First-principles data

## WGa2 in Cmcm, No. 63
PBEsol results
average DOS within approximately ±0.2 eV of the Fermi level: 0.256 states/eV per atom
VRH shear modulus G: 107.9 GPa
Young's modulus E in the Hill approximation: 269.6 GPa
polycrystalline Poisson's ratio ν (Hill average): 0.249
longitudinal wave velocity of the polycrystalline aggregate: 5.188 km s⁻¹
transverse sound velocity vt of the polycrystalline aggregate: 2.997 km s⁻¹

## BaCaBiTaO6 in R3
r²SCAN results
remark: without LO-TO splitting
maximum zone-center phonon frequency (no LO-TO splitting): 765 cm-1